Simulation summary

| compound | space group | system | method | remark | result |
|---|---|---|---|---|---|
| Al at the coincidence interface of Ru(0001) with Al-terminated α-Al2O3(0001) | - | substituting for Ru 1.0 Å from the interface plane, one solute atom per 0.76 nm², matched at 3:1 surface cells, rotated by 30°, Al2O3 strained by -1.6% and -1.6% | DFT-r2SCAN | not checked against measurements; an idealized interface, with no sites tried inside the Al2O3; the cell's two interfaces act on each other across the thin layer | ΔE_seg (bulk Ru substitutional reference, negative = exothermic segregation) -0.67 eV |
| gaseous GaMe2(iPr) | - | name: isopropyldimethylgallium | ωB97M-V//ωB97X-D3(BJ) | - | ΔE for cation relaxation from the neutral equilibrium structure -0.99 eV |
| 4H-SiC | P63mc | Cd on Si's site, 4H polytype, hexagonal (h) Si site, charge -2, no free-carrier scattering, 1e20 defects/cm³, averaged over directions | PBEsol (partly with r²SCAN force constants) + T-matrix and Boltzmann transport | the same calculation in r2SCAN missed its lab check on dopants that give free carriers; the defect's scattering is probably a little low; from a small supercell, whose images affect the defect strongly | lattice thermal conductivity reduction at 300 K 64 %; defect-induced thermal resistivity at 300 K 4.2 m K/kW |
| amorphous SiO2 with 4.1 OH per nm² | - | reaction O-H* + MoCl5 → O-MoCl4* + HCl at a full inhibitor layer of methanesulfonic acid (bound by MeSO3H + OH* → CH3SO3* + H2O; 3.4 per nm²), less one molecule per cell,, 1.45 nm² cell, gas at 10 Pa | transition-state theory on HSE06-D3(BJ)//r²SCAN+rVV10 | not checked against measurements; an unconfirmed saddle; one patch of a glass that a learned potential made; the separated products may be too high; the slab has a lower form; with estimated vibrations | base-10 logarithm of the per-site net rate in s⁻¹ at 250 °C, assuming no competing reactions -9.1; base-10 logarithm of the per-site net rate in s⁻¹ at 400 °C, assuming no competing reactions -7.4; base-10 logarithm of the per-site net rate in s⁻¹ at 550 °C, assuming no competing reactions -6.2 |